DFT results

Calculations on a neutral mercury monovacancy (site 3 of 3) in CdHg5S6 [#1] (supercell of 24 atoms) with r²SCAN+D3(BJ) yield a net spin magnetization integrated over the cell of 0.000 Bohr magnetons and a largest local spin magnetic moment μ_spin of 0.000 Bohr magnetons.

With TM, we obtain for TiMnFe2Ir2Al2 [#115] an average DOS within approximately ±0.4 eV of the Fermi level of 0.452 states/eV per atom, a spin polarisation near the Fermi level of 89.18 % and a largest local spin magnetic moment μ_spin of 2.785 Bohr magnetons.